Cr23C6 [Fm-3m, no. 225], Cd_{Cr} center (4-fold site), 1 in 23 by TPSS => mean density of states in a window of roughly ±0.4 eV centred on EF 0.885 states/eV per atom
Ti2S3Se [Pm, no. 6] by LDA => mean density of states in a window of roughly ±0.4 eV centred on EF 0.295 states/eV per atom
Ta3MoW4B4 [Amm2] by BEEF-vdW => mean density of states in a window of roughly ±0.4 eV centred on EF 0.422 states/eV per atom
YMn6Ge6 [P6/mmm, no. 191], As_{Ge} center (site 2 of 3), 16.7% As by rVV10 => mean density of states in a window of roughly ±0.4 eV centred on EF 0.581 states/eV per atom, spin polarization near the Fermi level -4.01 %, total magnetic moment per cell 11.35 μB, largest single-site spin moment (m_max) 2.021 μB
Ca2Pt6Si3 [P31m, no. 157] by r2SCAN+SOC => mean density of states in a window of roughly ±0.4 eV centred on EF 0.368 states/eV per atom
BaScAs [P4/nmm, no. 129], Sb_{As} center, 1 in 8 by optB88-vdW => mean density of states in a window of roughly ±0.4 eV centred on EF 1.040 states/eV per atom
Ti8N3O [C2/m, no. 12], neutral N_{i} center, 36-atom cell by r²SCAN => mean density of states in a window of roughly ±0.4 eV centred on EF 0.558 states/eV per atom
MnTa2S4Se2 [P3m1, no. 156] by HSE06 (remark: not the ground state) => mean density of states in a window of roughly ±0.4 eV centred on EF 0.285 states/eV per atom, spin polarization near the Fermi level -10.34 %, largest single-site spin moment (m_max) 3.743 μB